We ran r2SCAN-D4/SMD//B3LYP-D4 on the aqueous reaction Si(NH2)(SiH3)2(NHSiH3) + H2O → SiH3(NH2) + Si(OH)(NH2)(SiH3)2 (undissociated molecules at 1 mol/L in pure water, no explicit solvent) (remark: checked against only a few measurements) and found that its reaction Gibbs energy Δ$_{r}$G at 25 °C is -38.2 kJ/mol. When the process HF + Ge(OH)(GeH$_{3}$)$_{3}$ → H$_{2}$O + GeF(GeH$_{3}$)$_{3}$ in the aqueous phase (in pure water, 1 M undissociated molecules, continuum solvation only) is calculated with ωB97M-V/C-PCM//B3LYP-D4 (remark: checked against only a few measurements), the reaction Gibbs energy Δ$_{r}$G at 25 °C is -28.9 kJ/mol. When HBr + Al(OH)$_{2}$(NHAl(OH)$_{2}$(H$_{2}$O))(H$_{2}$O) → Al(OH)$_{2}$(NH$_{2}$)(H$_{2}$O) + AlBr(OH)$_{2}$(H$_{2}$O) in aqueous solution (in pure water, 1 M undissociated molecules, continuum solvation only) is calculated with ωB97M-V/SMD//B3LYP-D4 (remark: checked against only a few measurements), the reaction Gibbs energy Δ$_{r}$G at 25 °C is -72.3 kJ/mol and the electronic energy difference ΔE$_{el}$ (products minus reactants) is -67.0 kJ/mol. When the reaction H$_{2}$O + Sn(OH)$_{3}$(OSnF(OH)$_{2}$) → SnF(OH)$_{3}$ + Sn(OH)$_{4}$ in aqueous solution (in pure water, 1 M undissociated molecules, continuum solvation only) is calculated with PBE0-D3(BJ)/SMD//B3LYP-D4 (remark: checked against only a few measurements), the reaction Gibbs energy Δ$_{r}$G at 25 °C is -6.8 kJ/mol. When the aqueous reaction SiH2(CH3)(SiH2OH) + H2O → SiH3(CH3) + SiH2(OH)2 (undissociated molecules at 1 mol/L in pure water, no explicit solvent) is calculated with ωB97M-V/SMD//B3LYP-D4 (remark: checked against only a few measurements), the reaction Gibbs energy Δ$_{r}$G at 25 °C is -122.5 kJ/mol and the electronic energy difference ΔE$_{el}$ (products minus reactants) is -107.9 kJ/mol. We ran ωB97M-V/C-PCM//B3LYP-D4 on the process Si(CH$_{3}$)(OSiH$_{3}$)$_{3}$ + NH$_{3}$ → Si(CH$_{3}$)(NH$_{2}$)(OSiH$_{3}$)$_{2}$ + SiH$_{3}$(OH) in the aqueous phase (in pure water, 1 M undissociated molecules, continuum solvation only) (remark: checked against only a few measurements) and found that its reaction Gibbs energy Δ$_{r}$G at 25 °C is 60.9 kJ/mol. When the process SiF$_{3}$(OSiH$_{3}$) + H$_{2}$O → SiH$_{3}$(OH) + SiF$_{3}$(OH) in the aqueous phase (in pure water, 1 M undissociated molecules, continuum solvation only) is calculated with ωB97M-V/SMD//B3LYP-D4 (remark: checked against only a few measurements), the reaction Gibbs energy Δ$_{r}$G at 25 °C is 1.5 kJ/mol and the electronic energy difference ΔE$_{el}$ (products minus reactants) is 16.2 kJ/mol. When the process HF + SiH(OSiH$_{3}$)$_{3}$ → SiHF(OSiH$_{3}$)$_{2}$ + SiH$_{3}$(OH) in the aqueous phase (in pure water, 1 M undissociated molecules, continuum solvation only) is calculated with LC-ωPBE-D3(BJ)/SMD//B3LYP-D4 (remark: checked against only a few measurements; the continuum hydrates HF too weakly), the reaction Gibbs energy Δ$_{r}$G at 25 °C is -22.9 kJ/mol.